Calculated properties

Within r²SCAN, the (110) surface of SrLa2Ag (P4mm) (5.3 Å film) is found to have a DOS within ~0.2 eV of E_F of 1.033 states/eV per atom.
BaCa(100) (P4/nmm, no. 129) (11.7 Å thick layer) was studied in GGA-PBEsol, where its DOS within ~0.2 eV of E_F equals 1.469 states/eV per atom.
Within r²SCAN+D3(BJ)-ATM+SOC, the (101) surface of Sr4SnP (P4/mmm) (4.4 Å film) is found to have a DOS within ~0.2 eV of E_F of 0.627 states/eV per atom.
GeSiC(100) (I-4m2, no. 119) (5.0 Å thick layer) was studied in r²SCAN+D3(BJ) (remark: doubtful), where its DOS within ~0.2 eV of E_F equals 0.344 states/eV per atom.
Sc3S2(11-20) (R-3m, no. 166) (3.6 Å thick layer) was studied in HISS, where its DOS within ~0.2 eV of E_F equals 0.868 states/eV per atom.
Within MS0, a (001) surface slab of Y2NiSi2 (with a thickness of about 9 Å, orientation given in the ordered crystal's own axes) is found to have a DOS within ~0.2 eV of E_F of 0.390 states/eV per atom.
Mo6Cr7(10-11) (R-3m, no. 166) (4.1 Å thick layer) was studied in mBEEF (remark: doubtful), where its DOS within ~0.2 eV of E_F equals 1.203 states/eV per atom, its spin polarization near E_F equals 17.40 % and its largest local spin magnetic moment μ_spin equals 3.379 μB.
BaRh2Zn2 (I4/mmm, no. 139) was studied in r²SCAN+SOC, where its DOS within ~0.2 eV of E_F equals 0.377 states/eV per atom.
AuAgSb(110) (F-43m, no. 216) (9.1 Å thick layer) was studied in r²SCAN (remark: doubtful), where its DOS within ~0.2 eV of E_F equals 0.373 states/eV per atom.
Within GGA-PBEsol, a (001) surface slab of Mg5In2Sn2 (ca. 12 Å thick, in the ordered crystal's own setting, outermost In sites occupied by Cd) (remark: doubtful) is found to have a DOS within ~0.2 eV of E_F of 0.328 states/eV per atom.
The (110) surface of Heusler MgNi2In (Fm-3m) (8.6 Å film) was studied in MGGAC, where its DOS within ~0.2 eV of E_F equals 0.484 states/eV per atom.
Ti4Nb4Zn(100) (I4/mmm, no. 139) (9.4 Å thick layer) was studied in r²SCAN+rVV10, where its DOS within ~0.2 eV of E_F equals 1.246 states/eV per atom.
Within r²SCAN, NbMnCoGa(110) (F-43m, no. 216) (10.4 Å thick layer) is found to have a DOS within ~0.2 eV of E_F of 0.769 states/eV per atom, a spin polarization near E_F of -23.90 % and a largest local spin magnetic moment μ_spin of 3.714 μB.
Within MS1, Ti5Ru (P4/mmm, no. 123) is found to have a DOS within ~0.2 eV of E_F of 1.288 states/eV per atom.
Within rVV10, a freestanding sheet of AgBrCl (Cm, no. 8) (4-layer-thick film) is found to have a DOS within ~0.2 eV of E_F of 0.704 states/eV per atom.
Within GGA-PBEsol, NpS(110) (Fm-3m, no. 225) (9.6 Å thick layer) is found to have a DOS within ~0.2 eV of E_F of 3.362 states/eV per atom, a spin polarization near E_F of 84.89 % and a largest local spin magnetic moment μ_spin of 3.590 μB.